Calculated properties

When perovskite SrHfO3 with 1 Zn and 2 Ta both substituting for Hf per 8 formula units (lowest-energy configuration located, stress-free, space-group symmetry P-1, a_pc ≤ b_pc ≤ c_pc, clamped single domain at 0 K) is calculated with GGA-PBEsol (remark: not checked against measurements), the permittivity between fields of ±1 MV/cm (along b) is 36.4, the polarization induced by 1 MV/cm (along b) is 3.13 μC/cm² and the energy density stored at 1 MV/cm (along b) is 1.56 J/cm³.
When (La, Al) co-doped Ruddlesden-Popper Sr5Ti4O13 (2 La on Sr sites and 2 Al on Ti sites per 2 formula units) (lowest-energy arrangement found, stress-free relaxation, SG P-1, a ≤ b per the ideal Ruddlesden-Popper cell, single domain at 0 K with strain fixed) is calculated with DFT-LDA (remark: the same calculation in r2SCAN+rVV10 missed its lab check), the permittivity between fields of ±1 MV/cm (along b) is 58.8, the polarization induced by 1 MV/cm (along b) is 5.12 μC/cm² and the energy density stored at 1 MV/cm (along b) is 2.53 J/cm³.
We ran GGA-PBEsol on perovskite BaZrO3 with 1 Mg for Zr and 2 Ta for Zr in 8 formula units (lowest arrangement found, stress-free, space group P4/m, pseudocubic axes a ≤ b ≤ c, single domain at 0 K and fixed strain) (remark: not checked against measurements) and found that its permittivity between fields of ±1 MV/cm (along c) is 55.9, its polarization induced by 1 MV/cm (along c) is 4.86 μC/cm² and its energy density stored at 1 MV/cm (along c) is 2.40 J/cm³.
When a (111) superlattice of rock-salt SrO and BaO (3 and 1 cation planes in turn, stress-free, space group R-3m, pseudocubic axes a ≤ b ≤ c, single domain at 0 K and fixed strain) is calculated with GGA-PBEsol (remark: not checked against measurements), the permittivity between fields of ±1 MV/cm (normal to the layers) is 25.8, the polarization induced by 1 MV/cm (normal to the layers) is 2.20 μC/cm² and the energy density stored at 1 MV/cm (normal to the layers) is 1.11 J/cm³.